Simulation summary

Crystal; Space group; System; Functional; Remark; Result
Ti₂Zn₅Ge; Pbam, orthorhombic; hydrogen interstitial defect; r2SCAN; in a cell of 32 atoms; "H–host binding energy for a single guest atom -0.34 eV; partial atomic volume of a single added H atom 1.8 Å³"
SrPr₄Sn₁₅; P4/mmm, tetragonal; hydrogen interstitial defect; r2SCAN; 4f moments left out; "H–host binding energy for a single guest atom -0.64 eV; partial atomic volume of a single added H atom 22.1 Å³; M_tot(host cell + one H atom) − M_tot(host cell) 0.00 μ_B"
NbRhP; Pnma, orthorhombic; hydrogen interstitial defect; r2SCAN; -; "H–host binding energy for a single guest atom -0.89 eV; partial atomic volume of a single added H atom 3.6 Å³; M_tot(host cell + one H atom) − M_tot(host cell) 0.00 μ_B"
Zr3Al3C5; P63/mmc; interstitial H; r2SCAN; -; "H–host binding energy for a single guest atom -0.83 eV; partial atomic volume of a single added H atom 3.8 Å³; M_tot(host cell + one H atom) − M_tot(host cell) 0.00 μ_B"
Nb2Al; P42/mnm; interstitial H; r2SCAN; -; "H–host binding energy for a single guest atom 0.47 eV; partial atomic volume of a single added H atom 3.2 Å³; M_tot(host cell + one H atom) − M_tot(host cell) 0.00 μ_B"
ScPd4In3; I4/mmm; interstitial H; r2SCAN; -; "H–host binding energy for a single guest atom -0.21 eV; partial atomic volume of a single added H atom 4.0 Å³; M_tot(host cell + one H atom) − M_tot(host cell) 0.00 μ_B"
SmMnB₄; Pbam, orthorhombic; hydrogen interstitial defect; r2SCAN; 4f moments left out; "H–host binding energy for a single guest atom -0.80 eV; partial atomic volume of a single added H atom 2.9 Å³; M_tot(host cell + one H atom) − M_tot(host cell) 0.04 μ_B"
KAg₂In₃; P6/mmm, hexagonal; hydrogen interstitial defect; r2SCAN; -; "H–host binding energy for a single guest atom -0.41 eV; partial atomic volume of a single added H atom 7.0 Å³; M_tot(host cell + one H atom) − M_tot(host cell) 0.00 μ_B"
Nb2C; Pnma; interstitial H; r2SCAN; -; "H–host binding energy for a single guest atom 0.72 eV; partial atomic volume of a single added H atom 1.7 Å³; M_tot(host cell + one H atom) − M_tot(host cell) 0.00 μ_B"
DyCu4Be; P-6m2; interstitial H; r2SCAN; 4f moments left out; "H–host binding energy for a single guest atom 0.20 eV; partial atomic volume of a single added H atom 2.1 Å³; M_tot(host cell + one H atom) − M_tot(host cell) 0.00 μ_B"
YCu4Zn8; I4/mmm; interstitial H; r2SCAN; -; "H–host binding energy for a single guest atom -0.29 eV; partial atomic volume of a single added H atom 2.5 Å³; M_tot(host cell + one H atom) − M_tot(host cell) 0.00 μ_B"
Sc₃InN₂; P6₃/mmc, hexagonal; hydrogen interstitial defect; r2SCAN; -; "H–host binding energy for a single guest atom 0.15 eV; partial atomic volume of a single added H atom 2.3 Å³; M_tot(host cell + one H atom) − M_tot(host cell) 0.00 μ_B"